Computed values

NaNbSiO<sub>5</sub> (P2<sub>1</sub>/c)
functional: HSE06
calculated band gap: 5.04 eV